Calculated properties

Pb2SSe (R-3m), neutral S interstitial, 28-atom cell / GGA-PBE / largest shift of a host atom: 0.989 Å
MoN2V(11-20) (P-6m2), slab thickness = 5.7 Å / GGA-PBEsol / density of states within about 0.2 eV of the Fermi level: 0.603 states/eV per atom
Al2BiSb (P-4m2), substitutional selenium on the bismuth site (Se_Bi), 12.5% Se-doped / DFT-LDA / lattice constant a: 4.370 Å / lattice constant c: 6.210 Å / mean distance from the doped site to its 4 nearest neighbours: 2.586 Å / change in volume per atom: -1.101 %
NbSi4Ti(010) (Amm2), slab thickness = 5.3 Å / GGA-PBE / computed band gap: 0.00 eV
Heusler MnRh2Sn (Fm-3m), (110) surface, 6.6 Å film / DFT-LDA (remark: doubtful: it includes the strain energy of another functional's geometry) / surface energy: 1.80 J/m²
Hf8N5 (P-4m2), neutral hafnium vacancy defect (v_Hf) (site 2 of 4), 26 atoms/cell / GGA-PBEsol / density of states within about 0.4 eV of the Fermi level: 0.442 states/eV per atom
lithium iron arsenide (LiFeAs) (P4/nmm) / r2SCAN+rVV10 / density of states within about 0.4 eV of the Fermi level: 0.553 states/eV per atom / spin polarisation near the Fermi level: -1.48 % / largest spin moment on one atom: 2.269 μB
ordered Mg0.8Zn0.2O(001) (Immm), slab thickness = 22.1 Å / DFT-LDA / electron affinity: 2.87 eV